Calculated properties

1. amorphous In-Zn oxide (In:Zn = 1:1), O atom (bonded to 1 In and 3 Zn; 3.21 Å from the defect) at an O vacancy (charge 0; the missing O was bonded to 3 In; nearest metals In at 2.0 Å, In at 2.3 Å, In at 2.6 Å, Zn at 3.2 Å and Zn at 3.3 Å): LAK on r2SCAN geometries (remark: such values missed their lab check; a learned potential made the glass; it may ionize in a larger cell) ¹⁷O quadrupole coupling constant (C_Q) -1.80 MHz
2. hydroxylated (101) face of α-cristobalite SiO2 with 4.9 OH nm⁻² present as single silanols, band of the B-O stretch of OH bonded to B and Hf (mixed with the Si-O stretch of O bonded to B and Si; one mode per cell) at the reacting site after the step B-O-H* + HfCl4 → B-O-HfCl3* + HCl (earlier: BCl3 binds at O-H and loses Cl as HCl, then H2O replaces the grafted group's Cl with OH, releasing HCl (twice)), 1.6 nm² cell: r2SCAN+rVV10 (remark: the product may have lower forms) mean bond distance of the stretching bonds 1.412 Å, Cartesian force constant of the bonded pair projected onto the bond axis 21.0 eV/Å², assigned motion's contribution to the vibrational band 24 %
3. amorphous phase of In-Ga-Zn-O with 1:1:2 cation stoichiometry, H atom (neighbours Zn at 1.61 Å (which has 3 O), Ga at 1.72 Å (4 O); nearest O at 2.29 and 2.53 Å) at an O vacancy holding one H (charge -1; as H on metal; the missing O was bonded to 1 In, 1 Ga and 2 Zn; nearest metals In at 1.6 Å, Ga at 1.6 Å, Zn at 2.5 Å, Ga at 2.9 Å and Zn at 2.9 Å): HSE06 on r2SCAN geometries (remark: such values missed their lab check, which had only other elements; a learned potential made the glass; metals trap two of the electrons, and in HSE06 such forms are almost never as stable as charge +1) C_Q (e²qQ/h) of ²H 0.067 MHz, quadrupolar asymmetry parameter ηQ 0.63
4. single Zr atom on free-standing 1H-MoS2 monolayer with a double O_S substitution at one S column: RPBE on r2SCAN+rVV10 geometries (remark: the same calculation in r2SCAN+rVV10 missed its lab check) relative energy of the permeation transition state (reference: isolated atom) -0.66 eV, transition-state energy for passing through the sheet, relative to an adatom on the pristine sheet 1.87 eV
5. uncovered (0001) face of ruthenium, band of the antisymmetric deformation of CH3 bonded to Ru and Si (the lower in wavenumber of 2 such; 2 modes per cell) at the reacting site before the step SiMe3* → SiMe2* + Me* (earlier: SiMe3(NMe2) dissociates at its bond to NMe2), 1.0 nm² cell: r2SCAN+rVV10 (remark: such values missed their lab check in r2SCAN+rVV10) harmonic freq. (intensity-weighted avg.) 1328 cm^-1, harmonic frequency with H replaced by D 952 cm^-1
6. near-interface In_Al in an a-Al2O3/a-InGa3Zn2O8 stack, 2.3 Å into the amorphous Al2O3 from interface 2, at a site bonded to 4 O: DFT-HSE06 (remark: one site in one model; involves a charge at which the stack's own anions bond to each other; this method missed its lab check) spacing of the (q/q−1) and (q+1/q) charge transition levels, U_eff = ε(q/q−1) − ε(q+1/q), at q = +1 -0.28 eV
7. hydroxylated monoclinic HfO2(-111), with 2.3 terminal OH and 2.3 bridging OH per nm², band of the symmetric Si-C stretch of CH3 bonded to Si (one mode per cell) at the reacting site after the step O-H* + SiMe3Cl → O-SiMe3* + HCl, 1.3 nm² cell: DFT-PBEsol (remark: not checked against measurements; the product may have lower forms) IR band intensity per simulation cell (electric field along the surface normal) 0.6 km/mol
8. gas-phase reaction MoH2Cl3 + H2 → MoH3Cl2 + HCl: CCSD(T)//ωB97X-D3(BJ) (remark: the same calculation in ωB97M-V missed its lab check on transition metals' reaction enthalpies) 298 K reaction enthalpy 88.4 kJ mol⁻¹
9. monoclinic ZrO2 (P21/c), Ge on Zr's site next to Y on Zr's site, charge 0, spin 1/2, about C1 symmetry, nucleus: Y with 7 O at 2.16 to 2.59 Å, part of the defect, 4.55 Å from the atom with the most spin: r2SCAN on HSE06 geometries (remark: a lower, rearranged state exists; the isotropic part lacks core polarization) isotropic hyperfine constant a of yttrium-89 -6.16 MHz, axial component b of the ⁸⁹Y hyperfine tensor (where A∥ = a + 2b) -1.56 MHz
10. 2H-MoTe2 (P63/mmc), Be on Mo's site: DD-RSH-CAM shortest Be–Te bond length, q = +1 2.50 Å, beryllium displacement from the lattice site in the +1 charge state 1.35 Å, shortest Be–Te bond length, q = 0 2.53 Å, beryllium displacement from the lattice site in the 0 charge state 1.30 Å, shortest Be–Te bond length, q = -1 2.53 Å, beryllium displacement from the lattice site in the -1 charge state 1.35 Å
11. aqueous cleavage of the Si-C bond of Si(OH)F2-CH2SiH3 (a cluster model of SiC or SiCO) by water (helped by NH3), 3 further explicit waters, etchant at 1 mol/L, associative path: r2SCAN-D4/SMD//B3LYP-D4 (remark: this method missed its lab check; the change with temperature is unreliable) per-bond log10 TST rate (rate in s⁻¹) for 1 M etchant at T = 80 °C -6.2
12. SiO2 on the polar faces of 4H-SiC (model 4), regular C-C bond with added NH (charge 0; 0.1 Å into the 4H-SiC from the interface at the Si face (0001) of 4H-SiC; nearest its centre are N at 0.9 Å, C at 0.9 Å and H at 1.2 Å) in a stack: PBEsol on HSE06 geometries (remark: atoms' shifts narrowly missed their lab check; one small model of the interface; a bond of the stack has broken; the named bond stays whole, and another breaks) defect-induced initial-state O 1s core-level shift for one atom 3.5 Å from the defect center -0.15 eV, defect-induced initial-state Si 2p core-level shift for one atom 3.6 Å from the defect center 0.05 eV, defect-induced initial-state Si 2p core-level shift for one atom 3.7 Å from the defect center 0.01 eV, defect-induced initial-state Si 2p core-level shift for one atom 3.8 Å from the defect center -0.03 eV, defect-induced initial-state O 1s core-level shift for one atom 3.8 Å from the defect center 0.12 eV, defect-induced initial-state C 1s core-level shift for one atom 3.8 Å from the defect center -0.01 eV